With r2SCAN, we obtain for the O atom (of those within 4 Å) whose 1s level changes most at an O vacancy (charge +2) in a-InGaZnO (In:Ga:Zn = 2:1:3) (remark: such values missed their lab check; a learned potential made the glass; some sites include a lasting rearrangement of the glass) an unsigned ¹⁷O QCC (C_Q), avg. of the 7 O(1 In, 3 Zn) sites of 2.31 MHz.
With r2SCAN, we obtain for a hydroxyl's O at interstitial H (charge -1; with two electrons trapped on metals) in a-InGaO (In:Ga = 1:1) (remark: such values missed their lab check; a learned potential made the glass; some sites may ionize in a larger cell; some sites aren't minima in HSE06; most sites include a lasting rearrangement of the glass; most sites are probably less stable than at charge +1) a size of the quadrupole coupling C_Q of ¹⁷O, mean over the 7 sites where it's bonded to 3 In of 4.96 MHz and an unsigned ¹⁷O QCC (C_Q), avg. of the 7 O(1 In, 1 Ga) sites of 6.22 MHz.
Calculations on the O atom (of those within 4 Å) whose 1s level changes most at interstitial H (charge -1) in a-InGaZnO (In:Ga:Zn = 1:1:4) with r2SCAN (remark: such values missed their lab check; a learned potential made the glass; some sites include a lasting rearrangement of the glass; most sites probably have a lower form) yield a mean magnitude of the ¹⁷O quadrupolar coupling constant C_Q over 24 sites of 3.38 MHz, a minimum magnitude of the ¹⁷O quadrupolar coupling constant C_Q over 24 sites of 0.94 MHz, an unsigned ¹⁷O QCC (C_Q), max. over 24 sites of 4.90 MHz, a variability (1 SD) in the magnitude of the ¹⁷O QCC (C_Q) across 24 sites of 1.09 MHz, an unsigned ¹⁷O QCC (C_Q), avg. of the 3 O(1 Ga, 3 Zn) sites of 2.57 MHz and a size of the quadrupole coupling C_Q of ¹⁷O, mean over the 3 sites where it's bonded to 1 In, 1 Ga and 1 Zn of 4.51 MHz.
Calculations on the O atom (of those within 4 Å) whose 1s level changes most at an O vacancy holding one H (charge -1; with two electrons trapped on metals) in amorphous InGaZnO4 (cooled at 3 K/ps) with r2SCAN (remark: such values missed their lab check; a learned potential made the glass; some sites may ionize in a larger cell; some sites include a lasting rearrangement of the glass; most sites are probably less stable than at charge +1) yield an unsigned ¹⁷O QCC (C_Q), avg. of the 4 O(1 In, 2 Ga) sites of 3.82 MHz and a size of the quadrupole coupling C_Q of ¹⁷O, mean over the 6 sites where it's bonded to 1 In, 1 Ga and 1 Zn of 4.52 MHz.
Calculations on the O atom (of those within 4 Å) whose 1s level changes most at an O vacancy holding two H (charge 0) in amorphous In-Ga-Zn oxide (In:Ga:Zn = 5:1:6) with r2SCAN (remark: such values missed their lab check; a learned potential made the glass; some sites include a lasting rearrangement of the glass) yield a mean magnitude of the ¹⁷O quadrupolar coupling constant C_Q over 6 sites of 2.31 MHz, a minimum magnitude of the ¹⁷O quadrupolar coupling constant C_Q over 6 sites of 1.51 MHz, an unsigned ¹⁷O QCC (C_Q), max. over 6 sites of 3.11 MHz and a variability (1 SD) in the magnitude of the ¹⁷O QCC (C_Q) across 6 sites of 0.54 MHz.
With LAK on r2SCAN geometries, we obtain for the O atom (of those within 4 Å) whose 1s level changes most at an O vacancy holding one H (charge -1; with two electrons trapped on metals) in a-InGaZnO (In:Ga:Zn = 1:3:2) (remark: such values missed their lab check; a learned potential made the glass; some sites may ionize in a larger cell; some sites aren't minima in HSE06; some sites include a lasting rearrangement of the glass; most sites are probably less stable than at charge +1) a mean magnitude of the ¹⁷O quadrupolar coupling constant C_Q over 26 sites of 3.94 MHz, a minimum magnitude of the ¹⁷O quadrupolar coupling constant C_Q over 26 sites of 1.95 MHz, an unsigned ¹⁷O QCC (C_Q), max. over 26 sites of 5.94 MHz, a variability (1 SD) in the magnitude of the ¹⁷O QCC (C_Q) across 26 sites of 1.06 MHz, an unsigned ¹⁷O QCC (C_Q), avg. of the 7 O(2 Ga, 1 Zn) sites of 4.58 MHz and an unsigned ¹⁷O QCC (C_Q), avg. of the 3 O(1 Ga, 2 Zn) sites of 4.74 MHz.
With r2SCAN, we obtain for a hydroxyl's O at an O vacancy holding two H (charge +2) in a-InGaO (In:Ga = 1:2) (remark: such values missed their lab check; a learned potential made the glass; some sites aren't minima in HSE06; some sites include a lasting rearrangement of the glass) a mean magnitude of the ¹⁷O quadrupolar coupling constant C_Q over 8 sites of 6.13 MHz, a minimum magnitude of the ¹⁷O quadrupolar coupling constant C_Q over 8 sites of 4.71 MHz, an unsigned ¹⁷O QCC (C_Q), max. over 8 sites of 7.56 MHz and a variability (1 SD) in the magnitude of the ¹⁷O QCC (C_Q) across 8 sites of 1.00 MHz.
Calculations on a hydroxyl's O at interstitial H (charge +1) in a-InGaZnO (In:Ga:Zn = 2:1:1) with HSE06 on r2SCAN geometries (remark: such values missed their lab check; a learned potential made the glass; some sites aren't minima in HSE06; some sites include a lasting rearrangement of the glass) yield a mean magnitude of the ¹⁷O quadrupolar coupling constant C_Q over 33 sites of 5.34 MHz, a minimum magnitude of the ¹⁷O quadrupolar coupling constant C_Q over 33 sites of 2.94 MHz, an unsigned ¹⁷O QCC (C_Q), max. over 33 sites of 7.54 MHz, a variability (1 SD) in the magnitude of the ¹⁷O QCC (C_Q) across 33 sites of 1.07 MHz, an unsigned ¹⁷O QCC (C_Q), avg. of the 7 O(2 In, 1 Zn) sites of 5.17 MHz and a size of the quadrupole coupling C_Q of ¹⁷O, mean over the 8 sites where it's bonded to 3 In of 5.70 MHz.
With HSE06 on r2SCAN geometries, we obtain for the O atom (of those within 4 Å) whose 1s level changes most at an O vacancy (charge 0) in amorphous In-Ga oxide (In:Ga = 2:1) (remark: such values missed their lab check; a learned potential made the glass; some sites may ionize in a larger cell; some sites aren't minima in HSE06; some sites include a lasting rearrangement of the glass) a mean magnitude of the ¹⁷O quadrupolar coupling constant C_Q over 29 sites of 3.82 MHz, a minimum magnitude of the ¹⁷O quadrupolar coupling constant C_Q over 29 sites of 1.68 MHz, an unsigned ¹⁷O QCC (C_Q), max. over 29 sites of 6.54 MHz, a variability (1 SD) in the magnitude of the ¹⁷O QCC (C_Q) across 29 sites of 1.21 MHz, an unsigned ¹⁷O QCC (C_Q), avg. of the 4 O(2 In, 1 Ga) sites of 5.20 MHz and an unsigned ¹⁷O QCC (C_Q), avg. of the 6 O(2 In, 2 Ga) sites of 3.67 MHz.
With LAK on r2SCAN geometries, we obtain for the O atom (of those within 4 Å) whose 1s level changes most at interstitial H (charge -1) in a-InZnO (In:Zn = 1:2) (remark: such values missed their lab check; a learned potential made the glass; some sites may ionize in a larger cell; some sites aren't minima in HSE06; some sites include a lasting rearrangement of the glass; most sites probably have a lower form) an unsigned ¹⁷O QCC (C_Q), avg. of the 8 O(1 In, 3 Zn) sites of 2.37 MHz.
Calculations on a hydroxyl's O at interstitial H (charge +1) in a-InGaZnO (In:Ga:Zn = 4:1:1) with HSE06 on r2SCAN geometries (remark: such values missed their lab check; a learned potential made the glass; some sites aren't minima in HSE06; some sites include a lasting rearrangement of the glass) yield a mean magnitude of the ¹⁷O quadrupolar coupling constant C_Q over 30 sites of 5.00 MHz, a minimum magnitude of the ¹⁷O quadrupolar coupling constant C_Q over 30 sites of 2.89 MHz, an unsigned ¹⁷O QCC (C_Q), max. over 30 sites of 6.75 MHz, a variability (1 SD) in the magnitude of the ¹⁷O QCC (C_Q) across 30 sites of 1.02 MHz, a size of the quadrupole coupling C_Q of ¹⁷O, mean over the 4 sites where it's bonded to 2 In of 5.37 MHz and an unsigned ¹⁷O QCC (C_Q), avg. of the 4 O(2 In, 1 Ga) sites of 5.16 MHz.
With r2SCAN, we obtain for the O atom (of those within 4 Å) whose 1s level changes most at interstitial H (charge -1) in a-GaZnO (Ga:Zn = 1:2) (remark: such values missed their lab check; a learned potential made the glass; some sites include a lasting rearrangement of the glass; most sites probably have a lower form) an unsigned ¹⁷O QCC (C_Q), avg. of the 6 O(1 Ga, 3 Zn) sites of 2.93 MHz and a size of the quadrupole coupling C_Q of ¹⁷O, mean over the 5 sites where it's bonded to 4 Zn of 2.73 MHz.
With LAK on r2SCAN geometries, we obtain for the O atom (of those within 4 Å) whose 1s level changes most at interstitial H (charge -1) in a-InGaZnO (In:Ga:Zn = 3:1:1) (remark: such values missed their lab check; a learned potential made the glass; some sites aren't minima in HSE06; some sites include a lasting rearrangement of the glass; most sites probably have a lower form) a mean magnitude of the ¹⁷O quadrupolar coupling constant C_Q over 32 sites of 3.59 MHz, a minimum magnitude of the ¹⁷O quadrupolar coupling constant C_Q over 32 sites of 1.76 MHz, an unsigned ¹⁷O QCC (C_Q), max. over 32 sites of 5.08 MHz, a variability (1 SD) in the magnitude of the ¹⁷O QCC (C_Q) across 32 sites of 0.97 MHz, an unsigned ¹⁷O QCC (C_Q), avg. of the 3 O(2 In, 1 Ga) sites of 4.33 MHz and an unsigned ¹⁷O QCC (C_Q), avg. of the 4 O(2 In, 1 Zn) sites of 3.98 MHz.
With LAK on r2SCAN geometries, we obtain for the O atom (of those within 4 Å) whose 1s level changes most at an O vacancy holding one H (charge -1; with two electrons trapped on metals) in a-InGaO (In:Ga = 3:1) (remark: such values missed their lab check; a learned potential made the glass; most sites may ionize in a larger cell; some sites aren't minima in HSE06; some sites include a lasting rearrangement of the glass; most sites are probably less stable than at charge +1) an unsigned ¹⁷O QCC (C_Q), avg. of the 3 O(3 In, 1 Ga) sites of 1.90 MHz.